{"compound": "ordered Cs₀.₅Rb₀.₅GeF₃", "space_group": "Pm", "system": "on the lattice of CsKGe2F6", "method": "DFT-PBEsol", "lowest optical phonon at the zone centre (negative if imaginary) [cm⁻¹]": 32.73}
{"compound": "Fe2Si", "space_group": "P-3m1", "system": "-0.5% biaxial strain in the (0001) plane", "method": "SevenNet-l3i5 (machine-learned potential)", "lowest optical phonon at the zone centre (negative if imaginary) [cm⁻¹]": 158.1}
{"compound": "SrCO3", "space_group": "R3m", "method": "MACE-MPA-0 (machine-learned potential)", "lowest optical phonon at the zone centre (negative if imaginary) [cm⁻¹]": 48.56}
{"compound": "MgHfN₂", "space_group": "R-3m", "method": "DFT-r2SCAN", "lowest optical phonon at the zone centre (negative if imaginary) [cm⁻¹]": 162.8}
{"compound": "magnesium gallate (MgGa₂O₄)", "space_group": "R3m", "expt.": "MgGa2O4 (spinel, Fd-3m): thermal conductivity 16.26 W/(m K) (single crystal, 298 K)", "method": "DFT-r2SCAN", "lowest optical phonon at the zone centre (negative if imaginary) [cm⁻¹]": 133.6, "lattice thermal conductivity along the c axis at 300 K [W/(m K)]": 19.17}
{"compound": "In4AlGaN6", "space_group": "Pm", "system": "+2% uniaxial strain along [100], other dimensions held", "method": "PET-OMat-S (machine-learned potential)", "lowest optical phonon at the zone centre (negative if imaginary) [cm⁻¹]": 81.55}
{"compound": "HfTi₂S₆", "space_group": "P-31m", "system": "-0.5% biaxial strain in the (0001) plane", "method": "r2SCAN+D3(BJ)", "lowest optical phonon at the zone centre (negative if imaginary) [cm⁻¹]": 72.57}
{"compound": "NbPt4", "space_group": "I4/m", "method": "DFT-HSE06", "lowest optical phonon at the zone centre (negative if imaginary) [cm⁻¹]": 95.05}
{"compound": "TaIr", "space_group": "Pnma", "method": "PET-OMat-S (machine-learned potential)", "lowest optical phonon at the zone centre (negative if imaginary) [cm⁻¹]": 86.23}
{"compound": "L12 NbRu₃", "method": "DFT (LDA)", "lowest optical phonon at the zone centre (negative if imaginary) [cm⁻¹]": 144.8}
{"compound": "TiGeTe", "space_group": "P4/nmm", "method": "DFT-HSE06", "lowest optical phonon at the zone centre (negative if imaginary) [cm⁻¹]": 96.06}
{"compound": "ScIn₂Al", "space_group": "P4/mmm", "method": "optB88-vdW", "lowest optical phonon at the zone centre (negative if imaginary) [cm⁻¹]": 76.12}
{"compound": "PtAl₅", "space_group": "P-3m1", "method": "PET-OMat-S (machine-learned potential)", "lowest optical phonon at the zone centre (negative if imaginary) [cm⁻¹]": 57.48}
{"compound": "Ta₅Pd₂", "space_group": "I4/mmm", "system": "+2.4% biaxial strain in the (001) plane, other dimensions held", "method": "EAM (force field)", "lowest optical phonon at the zone centre (negative if imaginary) [cm⁻¹]": 55.73}
{"compound": "TlYTe₂", "space_group": "R3m", "method": "vdW-DF3-opt1", "lowest optical phonon at the zone centre (negative if imaginary) [cm⁻¹]": 47.81}
{"compound": "SrCoO₆I", "space_group": "P312", "method": "DFT-r2SCAN", "lowest optical phonon at the zone centre (negative if imaginary) [cm⁻¹]": 126.6}